Simulation summary

1. a-InGaZnO4 at a low density of 4.75 g/cm³, Ga atom (bonded to 4 O; 3.64 Å from the defect) at an O vacancy holding two H (charge 0; as two H on metals; the missing O was bonded to 1 Ga and 2 Zn; nearest metals Ga at 1.8 Å, Zn at 2.0 Å, Zn at 2.8 Å, In at 2.9 Å and Ga at 3.7 Å): DFT-r2SCAN (remark: not checked against measurements; a learned potential made the glass; with the core hole its sign may differ) initial-state contribution to the Ga 1s binding energy shift from the average over Ga atoms in the defect-free film -0.73 eV, initial-state ΔBE(Ga 1s) vs. the same atom without the defect -0.20 eV
2. glassy Ga2O3, Ga atom (bonded to 5 O; 3.38 Å from the defect) at interstitial H (charge +1; as a hydroxyl; nearest metals Ga at 2.4 Å, Ga at 2.5 Å, Ga at 2.8 Å, Ga at 3.3 Å and Ga at 3.3 Å): DFT-r2SCAN (remark: not checked against measurements; a learned potential made the glass; includes a lasting rearrangement of the glass; without the cell's charged background, about 0.2 eV higher per unit of positive charge; with the core hole its sign may differ) initial-state contribution to the Ga 1s binding energy shift from the average over Ga atoms in the defect-free film -0.28 eV, initial-state ΔBE(Ga 1s) vs. the same atom without the defect 0.03 eV